Computed values

ordered Mg$_{0.6}$Zn$_{0.4}$ (space group #71) by PBEsol (remark: without LO-TO splitting) => highest phonon wavenumber at q = 0 (without LO–TO splitting) 287 1/cm
In2 Mg6 Zn1 (space group #189), neutral In antisite on the Mg site (13-fold site), calculated in a cell of 27 atoms by PBEsol => D(E) averaged from about 0.4 eV below to about 0.4 eV above E$_{F}$ 0.397 states/eV per atom
Ag2 Au1 Pt1 (space group #166) by optB88-vdW (remark: doubtful: it includes the strain energy of another functional's geometry) => formation energy from the elements 0.0 eV per atom
C2 Sb2 Ti3 V1 (space group #156) by r²SCAN+SOC (remark: doubtful: it includes the strain energy of another functional's geometry) => formation energy from the elements -0.7 eV per atom
Pt3 V2 Zn1 (space group #123), (110) facet, 7.7 Å thin film by BEEF-vdW => calculated band gap 0.0 eV
C3 Hf2 Nb1 (space group #164), neutral Nb antisite on the Hf site, calculated in a cell of 24 atoms by HSE06 => D(E) averaged from about 0.4 eV below to about 0.4 eV above E$_{F}$ 0.201 states/eV per atom
Ga3 Ru1 Zr2 (space group #194), (10$\bar{1}$0) facet, 13.5 Å thin film by r²SCAN => D(E) averaged from about 0.2 eV below to about 0.2 eV above E$_{F}$ 0.743 states/eV per atom
Mo2 Ni3 Ru3 (space group #187), Ag at the Ru position, 1/9 substitution by HSE06 => substitutional energy 1.7 eV
Mo4Pt3Ag (space group Cmm2) by r²SCAN+SOC => D(E) averaged from about 0.4 eV below to about 0.4 eV above E$_{F}$ 0.640 states/eV per atom
Ga2 Pd1 Sc3, slab cut parallel to the (101) plane, thickness ≈ 9 Å, indexed as {310} in the underlying cubic cell by r²SCAN => electron work function 3.6 eV
Cu3 Ni2 Pt1 (space group #8), neutral Pt antisite on the Cu site (site 3 of 3), calculated in a cell of 36 atoms by PBEsol => mean outward relaxation of the nearest neighbours around the defect 0.031 angstrom, maximum host-atom displacement 0.063 angstrom
Sc2Pd (space group Fd-3m) by HSE06 => calculated electronic gap between occupied and empty levels 0.000 eV
As1 Cu1 In2 Te2 (space group #119) by PBEsol (remark: without LO-TO splitting) => highest phonon wavenumber at q = 0 (without LO–TO splitting) 207 1/cm
Nb5Cu (space group P4/mmm), (110) surface, 4.7 Å film by HSE06 => electron work function 4.4 eV
Ca7 Ge1 N2 Sn2 (space group #65), neutral Sn antisite on the Ca site (site 1 of 4), calculated in a cell of 24 atoms by r²SCAN => mean outward relaxation of the nearest neighbours around the defect 0.099 angstrom, maximum host-atom displacement 0.267 angstrom
Ge1 Sb2 Zr6 (space group #189), (10$\bar{1}$0) facet, 13.0 Å thin film by HSE06 => calculated band gap 0.0 eV